First-principles data

At the r2SCAN+rVV10 level, Zn2ScSbS6 in R3 shows a volume of 19.8 Å³ per atom.

At the GAM level, Al3Ni2Pt in P4/mmm shows a formation energy of -0.71 eV per atom.